First-principles data

1. ScAlN₂ (scandium aluminum nitride) in P3m1, (112̄0) facet, t_film = 5.0 Å: PBE surface energy 1.5 J/m2
2. Sr₂CuO₄ (strontium copper oxide) in I4/mmm, (001) facet, t_film = 12.1 Å: MACE-MPA-0 (machine-learned potential) surface energy 0.5 J/m2